α-cristobalite SiO2(101) with 4.9 single silanols per nm², reaction O-InMe2* + H → O-InMe* + CH4 (ligand's removal by a hydrogen atom; following O-H* + InMe3 → O-InMe2* + CH4; the grafted In is bonded to one O and one OH of the surface), 1.63 nm² cell by HSE06-D3(BJ)//r2SCAN+rVV10 with a ωB97M-V cluster correction (remark: not checked against measurements; a lower path may exist) => ΔE‡ relative to separated reactants -0.16 eV, ΔE‡_rev (adsorbed products → TS) 1.76 eV, overall ΔE‡ including the desorption step (greatest rise from any state to any that follows it) 0.20 eV